1. bare CoSi2(111), ending in a Si-Co-Si trilayer, C atom (in C8H21N2Si; bonded to 2 H, N and C; one of 4 alike) of reacted SiH2(NEt2)2 (split into C8H21N2Si (on Co and Si) and H (on Co)), coverage 0.91 per nm²: RPBE ΔSCF on r2SCAN+rVV10 geometries (remark: not checked against measurements; other products may be lower) core-level C 1s binding-energy shift (relative to C bonded to 2 H, N and C in gaseous SiH2(NEt2)2, after adding the adsorbate-free surface's work function) -0.06 eV
2. Si(100)-(2×1):H,NH<sub>2</sub> with one of each on every dimer and all NH<sub>2</sub> along the same edge of the row, C atom (in C3H9Si; bonded to 3 H and Si; one of 3 alike) of the adsorbed product of the step N-H* + SiMe3(NMe2) → N-SiMe3* + HNMe2, adsorption density 0.85 nm⁻²: r2SCAN ΔSCF on r2SCAN+rVV10 geometries (remark: not checked against measurements; the product may have lower forms) C 1s binding energy shift vs. C bound to 3 H and Si in gas-phase DMATMS -0.94 eV, initial-state term of the carbon 1s core-level shift (CLS), taking carbon bonded to 3 H and Si in an isolated (CH₃)₃SiN(CH₃)₂ molecule as zero 0.11 eV, final-state contribution to the C 1s core-level shift relative to C bonded to 3 H and Si in gas-phase SiMe3(NMe2) -1.05 eV
3. (101) surface of α-cristobalite SiO<sub>2</sub> bearing 2.4 trimethylsiloxy and 2.4 OH groups per square nanometer, C atom (in CHF2; bonded to H and 2 F, and to C of the surface) of reacted CF2 (turned into CHF2 (with H from the slab, on C)), adsorption density 0.61 nm⁻²: r2SCAN ΔSCF on r2SCAN+rVV10 geometries (remark: not checked against measurements; one of several forms of this termination; other products may be lower) ΔBE(C 1s) vs. gas-phase CF<sub>2</sub> (reference C bonded to 2 F) -3.29 eV, C 1s initial-state shift vs. C bound to 2 F in CF<sub>2</sub>(g) -1.07 eV, final-state contribution to the C 1s core-level shift relative to C bonded to 2 F in gas-phase CF<sub>2</sub> -2.22 eV
4. hydroxylated monoclinic ZrO<sub>2</sub>(-111) surface (4.5 bridging OH/nm²), C atom (bonded to H and 2 C) of intact adsorbed acetylacetone (enol), adsorption density 0.75 nm⁻²: r2SCAN ΔSCF on r2SCAN+rVV10 geometries (remark: not checked against measurements; at best metastable, as a reacted form is lower; a bond of the surface opens) C 1s core-level shift (CLS) referenced to the C with H and 2 C as bonded neighbors in an isolated Hacac molecule -0.94 eV, initial-state part of the C 1s shift (relative to C bonded to H and 2 C in gaseous Hacac) 0.41 eV, final-state (screening) part of the C 1s shift (relative to C bonded to H and 2 C in gaseous Hacac) -1.35 eV